{"formula": "Rh-Pd-Cu compound RhPd2Cu9", "sg": "P4/mmm", "case": "platinum on the palladium site (Pt(Pd)), 1 in 8", "xc": "SG4", "remark": "doubtful: it includes the strain energy of another functional's geometry", "substitution energy [eV]": -0.15}
{"formula": "Pb8S3Se4Te", "sg": "P4/mmm", "case": "chlorine on the selenium site (Cl(Se)) (site 2 of 2), 1 in 8", "xc": "DFT-LDA", "remark": "doubtful", "substitution energy [eV]": -0.43}
{"formula": "YRh2Sn", "sg": "I4/mmm", "case": "Ga substituting for Sn, 1 in 8", "xc": "r2SCAN+SOC", "substitution energy [eV]": 0.04}
{"formula": "Pt2CuAl2", "sg": "P4/mbm", "case": "Fe substituting for Pt, 1 in 12", "xc": "r2SCAN+rVV10", "substitution energy [eV]": 2.41}
{"formula": "gallium aluminum arsenide (Ga2AlAs3)", "sg": "C2221", "case": "silicon on the gallium site (Si(Ga)) (site 1 of 2), 1 in 8", "xc": "HSE", "remark": "doubtful: it includes the strain energy of another functional's geometry", "substitution energy [eV]": 1.89}
{"formula": "Ca-Ag-Zn-Al compound Ca2Ag4ZnAl3", "sg": "P-4m2", "case": "lead on the silver site (Pb(Ag)) (site 3 of 3), 1 in 16", "xc": "DFT-LDA", "remark": "doubtful: it includes the strain energy of another functional's geometry", "substitution energy [eV]": 0.01}
{"formula": "Pt4Zn3Ga", "sg": "C2/m", "case": "Al substituting for Ga, 1 in 4", "xc": "r²SCAN", "substitution energy [eV]": -0.96}
{"formula": "A15 V3Au", "case": "rhodium on the vanadium site (Rh(V)), 1 in 24", "xc": "HSE", "substitution energy [eV]": -0.59}